Within r²SCAN, Cu4CoSnSiS7 [P1] (remark: not the ground state) is found to have a density of 4.382 g/cm³, a mean distance to the nearest neighbour of 2.241 Å, a lattice constant a of 5.312 Å, a lattice constant b of 6.466 Å, a lattice constant c of 8.359 Å and a mean distance from Si to its 4 nearest neighbours of 2.163 Å. Within r²SCAN, AlInO3 [C2/m, No. 12] is found to have a density of 5.335 g/cm³, a mean distance to the nearest neighbour of 1.837 Å, a lattice constant a of 12.85 Å, a lattice constant b of 3.165 Å, a lattice constant c of 5.924 Å and a β of the conventional cell of 101.2 °. Tl2MnCl6 [Fm-3m] was studied in GGA-PBEsol, where its density equals 5.144 g/cm³, its mean distance to the nearest neighbour equals 2.503 Å, its lattice constant a equals 9.559 Å and its mean distance from Cl to its nearest neighbour equals 2.251 Å. Within r²SCAN, Ag7Au2Cu [Pm, No. 6] is found to have a density of 11.99 g/cm³, a mean distance to the nearest neighbour of 2.789 Å, a lattice constant a of 7.027 Å, a lattice constant b of 2.896 Å, a lattice constant c of 8.497 Å and a β of the conventional cell of 103.8 °.